{"formula": "Fe₂AlB₂ MAB phase", "case": "non-spin-polarized", "xc": "r²SCAN", "formation enthalpy [eV/atom]": -0.2}
{"formula": "rhombohedral GaAlSbAs", "sg": "R3m, rhombohedral", "xc": "r2SCAN+rVV10", "modulus of rigidity (G) [GPa]": 37, "Young's modulus E [GPa]": 93}
{"formula": "orthorhombic Y₅As₄Te", "sg": "Immm, orthorhombic", "xc": "r2SCAN+rVV10", "mass per unit volume [g cm⁻³]": 5.72, "E_compound − E_competing phases [meV per atom]": 16, "cohesion energy [eV/atom]": 5.46, "N(E_F) [per eV per atom]": 0.19}
{"formula": "rhombohedral MgTi₄C₂N₃", "sg": "R3̄m, rhombohedral", "xc": "r²SCAN", "formation enthalpy [eV/atom]": -1.4}
{"formula": "tetragonal Lu₇Pt₁₆Cu₈Be intermetallic", "sg": "P4/mmm, tetragonal", "xc": "r²SCAN", "modulus of rigidity (G) [GPa]": 71, "Young's modulus E [GPa]": 187}
{"formula": "Cs2Y2Ti3O10", "sg": "P21/c", "xc": "r2SCAN+U+rVV10", "atomic volume [Å³ per atom]": 14}
{"formula": "tetragonal mercury cadmium telluride (HgCd₃Te₄)", "sg": "I4̄2m, tetragonal", "case": "(110) face", "xc": "r2SCAN+rVV10", "surface energy σ [J/m^2]": 0.3}
{"formula": "hexagonal gallium vanadium oxide (GaV₃O₉)", "sg": "P6₃/m, hexagonal", "xc": "HSE06", "computed energy band gap [eV]": 4.3}
{"formula": "rhombohedral radium tin telluride (Ra₃Sn₂Te₆)", "sg": "R3̄c, rhombohedral", "case": "hydrogen interstitial defect (Hᵢ)", "xc": "the study of a defect (r2SCAN, against HSE06's band edges, with one trapped carrier's self-interaction removed)", "ΔE_f of the defect at midgap under optimal growth conditions for its formation [eV]": 1.38}
{"formula": "LiSr2BiSe", "sg": "P21/m", "case": "neutral Se vacancy", "xc": "r²SCAN", "change in net magnetic moment per vacancy [Bohr magnetons]": 0.00}
{"formula": "cubic barium bismuth gallium oxide (Ba₂BiGaO₆)", "sg": "Fm3̄m, cubic", "case": "(311) face", "xc": "r2SCAN+rVV10", "surface energy σ [J/m^2]": 1.1}
{"formula": "VW4Ge2Si", "sg": "I4/mcm", "xc": "r²SCAN", "mass per unit volume [g cm⁻³]": 13.86, "E_compound − E_competing phases [meV per atom]": 87, "cohesion energy [eV/atom]": 6.20, "N(E_F) [per eV per atom]": 0.45}